DFT results

According to r2SCAN on r2SCAN+rVV10 geometries, a surface Ga atom (bonded to 4 O, and to Cl of the adsorbate; 2.0 Å below the adsorbate-free surface's top heavy atom) beside intact adsorbed AlCl3 on amorphous InGaZnO4 with a surface OH density of 6.9 nm⁻² (coverage 0.86 per nm²) (remark: one small patch, and a learned potential made the glass; the surface is metastable, as it has a lower form; a bond of the surface opens) has a net Bader charge of the gallium atom in the ground state of 1.89 e and a Ga Bader charge (core-hole state, incl. hole charge) of 2.24 e.
According to DFT (r2SCAN), the Ga_i defect in wurtzite GaN (P63mc, No. 186) (charge +1) has a Bader effective charge of an individual Ga atom at a distance of 0.0 Å from the defect center of 0.78 e, a Bader effective charge of an individual N atom at a distance of 1.9 Å from the defect center of -1.64 e, a mean QTAIM charge q(N) of 2 atoms 2.1 Å from the centre of the defect of -1.64 e, a Bader effective charge of an individual Ga atom at a distance of 2.3 Å from the defect center of 1.34 e, a mean QTAIM charge q(Ga) of 2 atoms 2.4 Å from the centre of the defect of 1.57 e and a mean QTAIM charge q(Ga) of 2 atoms 2.6 Å from the centre of the defect of 1.59 e.
According to DFT (r2SCAN), the N_O defect in β-Ga2O3 (charge -1, on the O site with 4 Ga at 1.87 to 2.07 Å) has a Bader effective charge of an individual Ga atom at a distance of 1.8 Å from the defect center of 1.82 e, a Bader effective charge of an individual Ga atom at a distance of 1.9 Å from the defect center of 1.93 e, a mean QTAIM charge q(Ga) of 2 atoms 2.0 Å from the centre of the defect of 1.94 e, a Bader effective charge of an individual O atom at a distance of 2.6 Å from the defect center of -1.31 e, a mean QTAIM charge q(O) of 2 atoms 2.7 Å from the centre of the defect of -1.31 e and a mean QTAIM charge q(O) of 4 atoms 2.9 Å from the centre of the defect of -1.30 e.
According to DFT (r2SCAN), the As_i defect in cubic GaAs (charge -1) has a mean QTAIM charge q(Ga) of 2 atoms 4.5 Å from the centre of the defect of 0.67 e and a mean QTAIM charge q(Ga) of 2 atoms 4.6 Å from the centre of the defect of 0.67 e.